First-principles data

Crystal, Space group, Functional, Remark, Result
Sr2SnS3, C2/c, MS2, doubtful: it includes the strain energy of another functional's geometry, formation energy -1.70 eV per atom
Ag2Pd3Sn2, R3m, DFT (PBEsol), -, lowest zone-centre optic mode frequency (negative when imaginary) 54.34 cm⁻¹; phonon resistivity ρ_ph perpendicular to c at T = 300 K 8.485 uOhm cm; c-axis electron-phonon resistivity at 300 K 22.11 uOhm cm; electron-phonon coupling parameter 0.248; electron mean free path λ (300 K) 14.09 nm